DFT results

At the r²SCAN+rVV10 level, N-covered Cu(100) at a coverage of 11.8 N atoms/nm², starting from the clean surface (simulation cell with a 1.01 nm² cross-section parallel to the surface) (remark: from a provisional projection; the slab may be too thin) shows a ⟨ICOHP⟩ of intact Cu–Cu back bonds, before modification, surface Cu sites taking up 2 added N of -0.87 eV and a mean ICOHP of remaining copper–copper back bonds after the modification at surface Cu attached to 2 added N of -0.50 eV.